Task: estimate the HSE06 result for Hg₃PbSSe₃ (No. 156) ((0001) plane strained biaxially by -1.5%).
Answer: a-axis lattice constant 4.276 Å, c-axis lattice parameter 15.34 Å, mass density 7.368 g/cc, average nearest-neighbor distance ⟨d_NN⟩ 2.659 Å, shortest bond length from Pb to its first coordination sphere 2.869 Å and largest Pb–ligand distance in the first coordination shell 3.116 Å